| crystal | space group | method | Θ_D (elastic) [K] |
|---|---|---|---|
| BaSr₄S₅ | I4/mmm | PBEsol | 313.3 |